We ran r2SCAN on the CaYCuAs₂ (10-13) surface (space group #186) and found that its surface energy is 1.15 J m-2.

We ran r2SCAN+rVV10 on In₂GeS (space group #122) and found that its E_form is -0.33 eV/atom.

When Ge₅Te₆ (space group #166) is calculated with PBEsol, the shear modulus is 10 GPa and the Young's modulus of elasticity is 28 GPa.

We ran r2SCAN with independent particles and HSE06's gap, where absorption reaches 1 per μm on pyrite-type ZnSe₂ (gap: HSE06, wavelength: 589, thickness: 500) (remark: by direct transitions alone, 0.47 eV above the indirect gap) and found that its absorption onset (α = 1 μm⁻¹) is 2.14 eV.

When Mn₂GeS₄ (space group #62) is calculated with r2SCAN, the E_form is -0.81 eV/atom.

We ran r2SCAN+rVV10 on PbBi2Se4 (space group R-3m) and found that its compression modulus is 37 GPa.

We ran r2SCAN on Li₄PbO₄ (space group #63) and found that its orientationally averaged coefficient of linear thermal expansion αL at room temperature from fully quasiharmonic r²SCAN calculations is 15.6 ppm/°C, its fraction of the positive contribution to thermal expansion canceled by modes with negative Grüneisen parameters at room temperature (r2SCAN) is 4 %, its minimum principal CTE α_min at room temperature (r2SCAN) is 6.1 ppm/°C and its maximum coefficient of linear thermal expansion in any direction at room temperature (r2SCAN) is 28.6 ppm/°C.

When AgZnInS₃ (space group #8) is calculated with AMSET without the carriers' screening of phonons (r2SCAN's bands fitted to HSE06's, with spin-orbit coupling), the relative contribution of polar optical phonons to electron scattering in the pure crystal at 600 K is 95 %, the ratio of the maximum n-type power factor along the best axis to the worst-axis power factor at the same carrier concentration (AMSET, 600 K) is 1.1, the maximum n-type power factor along the best axis at 600 K (AMSET) is 4.3 μW/(cm K²), the electrical conductivity at an electron concentration of 10¹⁹ cm⁻³ and 600 K (AMSET) is 117 S/cm and the AMSET-calculated mobility at 600 K for an electron concentration of 10¹⁹ cm⁻³ is 73 cm2/V·s.